With PBE0-D3(BJ)//ωB97X-D3(BJ), we obtain for the reaction WF6(g) + e⁻ → WF5⁺(g) + F(g) + 2e⁻ (remark: not checked against measurements) a thermochemical threshold Eth(0 K) of 13.96 eV.
With CCSD(T)//ωB97X-D3(BJ), we obtain for the gas-phase dissociative ionization e⁻ + Si(allyl)H3 → SiH3 + allyl⁺ + 2 e⁻ (remark: not checked against measurements) a thermochemical threshold Eth(0 K) of 11.15 eV.
Calculations on the gas-phase dissociative ionization e⁻ + ZnMe2(thf) → ZnMe2 + THF⁺ + 2 e⁻ (thf: tetrahydrofuran) with PBE0-D3(BJ)//ωB97X-D3(BJ) (remark: not checked against measurements) yield a thermochemical threshold Eth(0 K) of 9.30 eV.
With CCSD(T)//ωB97X-D3(BJ), we obtain for dissociative electron ionisation of an isolated BHBr2 molecule giving neutral BHBr, Br⁺ and 2 outgoing electrons (remark: not checked against measurements) a thermochemical threshold Eth(0 K) of 16.03 eV.
Calculations on the gas-phase dissociative ionization e⁻ + Re(O)Me → ReMe⁺ + O + 2 e⁻ with ωB97M-V//ωB97X-D3(BJ) (remark: not checked against measurements; includes a large, rough spin-orbit shift) yield a thermochemical threshold Eth(0 K) of 13.61 eV.
With PBE0-D3(BJ)//ωB97X-D3(BJ), we obtain for the SiFBr2⁻ + I dissociation channel of electron attachment to an isolated SiFBr2I molecule (remark: not checked against measurements) a thermochemical threshold Eth(0 K) of 0.22 eV.
With B2GP-PLYP-D3(BJ)//ωB97X-D3(BJ), we obtain for dissociative electron ionisation of an isolated IrBr(CO)2 molecule giving neutral Ir(CO)2, Br⁺ and 2 outgoing electrons (remark: not checked against measurements; includes a large, rough spin-orbit shift) a thermochemical threshold Eth(0 K) of 15.17 eV.
Calculations on the gas-phase dissociative electron attachment e⁻ + Mg(OH)(OEt) → Mg(OEt)⁻ + OH with ωB97M-V//ωB97X-D3(BJ) (remark: not checked against measurements) yield a thermochemical threshold Eth(0 K) of 3.40 eV.
Calculations on electron-impact cracking of Pt(OAc)2 gas to Pt(OAc)⁺ + OAc + 2e⁻ with r²SCAN-D4//ωB97X-D3(BJ) (remark: not checked against measurements) yield a thermochemical threshold Eth(0 K) of 12.69 eV.
With PBE0-D3(BJ)//ωB97X-D3(BJ), we obtain for the gas-phase dissociative electron attachment e⁻ + ZnEtBr → ZnBr + C2H5⁻ (remark: not checked against measurements) a thermochemical threshold Eth(0 K) of 3.15 eV.
Calculations on the gas-phase ion-pair formation e⁻ + Si(vinyl)F → SiF⁺ + C2H3⁻ + e⁻ with B2GP-PLYP-D3(BJ)//ωB97X-D3(BJ) (remark: not checked against measurements) yield a thermochemical threshold Eth(0 K) of 10.38 eV.
With ωB97M-V//ωB97X-D3(BJ), we obtain for electron attachment to an isolated Si(CF3)Cl2 molecule with dissociation into neutral SiCl2 and the CF3⁻ anion (remark: not checked against measurements) a thermochemical threshold Eth(0 K) of -0.22 eV.
With B2GP-PLYP-D3(BJ)//ωB97X-D3(BJ), we obtain for the gas-phase dissociative electron attachment e⁻ + SiH3(SMe) → SiH3 + SMe⁻ (remark: not checked against measurements) a thermochemical threshold Eth(0 K) of 1.80 eV.
Calculations on the gas-phase dissociative electron attachment e⁻ + MoCl(PMe3)2 → MoCl(PMe3)⁻ + PMe3 with PBE0-D3(BJ)//ωB97X-D3(BJ) (remark: not checked against measurements) yield a thermochemical threshold Eth(0 K) of 0.75 eV.
Calculations on electron-impact cracking of MnCl(CO)4 gas to MnCl(CO)3⁺ + CO + 2e⁻ with B2GP-PLYP-D3(BJ)//ωB97X-D3(BJ) (remark: not checked against measurements) yield a thermochemical threshold Eth(0 K) of 8.88 eV.
With PBE0-D3(BJ)//ωB97X-D3(BJ), we obtain for the gas-phase ion-pair formation e⁻ + CF3OCF3 → CF3O⁻ + CF3⁺ + e⁻ (parent molecule: bis(trifluoromethyl) ether) (remark: not checked against measurements) a thermochemical threshold Eth(0 K) of 9.08 eV.
Calculations on the gas-phase dissociative ionization e⁻ + SiI(OMe)2 → Si(OMe)2 + I⁺ + 2 e⁻ with ωB97M-V//ωB97X-D3(BJ) (remark: not checked against measurements) yield a thermochemical threshold Eth(0 K) of 11.42 eV.
With r²SCAN-D4//ωB97X-D3(BJ), we obtain for the gas-phase DEA pathway of Si(CF3)2 with Si(CF3)⁻ as the ionic fragment and CF3 as the neutral fragment (remark: not checked against measurements) a thermochemical threshold Eth(0 K) of 0.68 eV.
With ωB97M-V//ωB97X-D3(BJ), we obtain for the gas-phase dissociative ionization e⁻ + Si2H3 → SiHSiH + H⁺ + 2 e⁻ (parent molecule: disilenyl radical) (remark: not checked against measurements) a thermochemical threshold Eth(0 K) of 15.48 eV.
With PBE0-D3(BJ)//ωB97X-D3(BJ), we obtain for the gas-phase dissociative electron attachment e⁻ + Ag(CNMe) → Ag + CNMe⁻ (as loosely held pieces) (CNMe: methyl isocyanide) (remark: not checked against measurements) a thermochemical threshold Eth(0 K) of 0.63 eV.
With CCSD(T)//ωB97X-D3(BJ), we obtain for the gas-phase dissociative ionization e⁻ + ZrCl3(NHMe) → ZrCl2(NHMe) + Cl⁺ + 2 e⁻ (remark: not checked against measurements) a thermochemical threshold Eth(0 K) of 17.89 eV.
With r²SCAN-D4//ωB97X-D3(BJ), we obtain for the reaction WF5Cl(g) + e⁻ → WF4Cl⁺(g) + F(g) + 2e⁻ (remark: not checked against measurements) a thermochemical threshold Eth(0 K) of 13.57 eV.
Calculations on the gas-phase ion-pair formation e⁻ + Htriaz → (CH3)2CHNN⁻ (as loosely held pieces) + NHiPr⁺ (rearranged) + e⁻ (parent molecule: 1,3-diisopropyltriazene) with ωB97M-V//ωB97X-D3(BJ) (remark: not checked against measurements) yield a thermochemical threshold Eth(0 K) of 6.10 eV.
With B2GP-PLYP-D3(BJ)//ωB97X-D3(BJ), we obtain for the reaction SnFCl(g) + e⁻ → SnCl⁺(g) + F(g) + 2e⁻ (remark: not checked against measurements) a thermochemical threshold Eth(0 K) of 12.19 eV.